Calculated properties

[r2SCAN ΔSCF on r2SCAN+rVV10 geometries] F-terminated Si(100)-(2×1) (one F per dimer atom), surface F atom (bonded to B of the adsorbate; 0.5 Å above the adsorbate-free surface's top heavy atom) beside reacted BCl3 (split into BCl2F (with F from the slab, with no bond to the surface) and Cl (on Si)), θ = 0.85 nm⁻² (remark: its lab check passed, but had no case like this; other products may be lower): F 1s BE (vs. E_vac of the adsorbate-free surface, one-point calibration to experiment) = 692.97 eV
[RPBE ΔSCF on r2SCAN+rVV10 geometries] bare Al(111), F atom (in F5Mo; bonded to Mo) of the adsorbed product of the step MoF6 → MoF5* + F*, coverage 0.91 per nm² (remark: its lab check passed, but had no case like this; the product may have lower forms; a charge-transfer final state, so the main line may lie higher): fluorine 1s electron binding energy below the Fermi level after calibration against a single experimental peak = 683.26 eV